First-principles data

| Compound | System | Theory | Remark | Molecular ΔE_ads (negative for binding) [eV] |
|---|---|---|---|---|
| a-SiO2 with an OH site density of 4.1 sites/nm² | butylamine adsorbed, 1.45 nm² cell | ωB97M-V//r2SCAN+rVV10 | not checked against measurements; one patch of a glass that a learned potential made; the slab has a lower form | -1.23 |